Simulation summary

CuCaP₂O₇ (space group #2)
functional: DFT-HSE06
calculated minimum direct band gap: 4.27 eV